First-principles data

[r2SCAN+rVV10] organosilicate glass (SiCOH) with two methyl groups to three Si (modelled as Si27C18O45H54), reaction Si-O + NH3 → Si-NH2 + H-O of one molecule with one Si-O bond, at one 1.63 Å bond picked as typical, with the attacked Si bonded to 3 O and 1 C, and the leaving O to 2 Si at an angle of 148° to the bond, in the product (remark: the glass is a bond-switching model): partial charge of the attacked silicon from Bader analysis = 3.13 e, net atomic charge of the leaving O from Bader analysis = -1.49 e, q_Bader(N of the molecule) = -1.64 e, Bader effective charge of the H atom that undergoes transfer = 0.67 e
[r2SCAN+rVV10] a-SiCN:H with 39 at.% H (modeled as Si36N22C28H54), reaction Si-C + H2S → Si-SH + H-C of one molecule with one Si-C bond, at one 1.84 Å bond picked as typical, with the attacked Si bonded to 2 N and 2 C, and the leaving C to 2 H and 2 Si at angles of 106°, 113° and 114° to the bond, in the product (remark: the glass is a bond-switching model): partial charge of the attacked silicon from Bader analysis = 2.88 e, net atomic charge of the leaving C from Bader analysis = -0.69 e, q_Bader(S of the molecule) = -0.65 e, Bader effective charge of the H atom that undergoes transfer = -0.02 e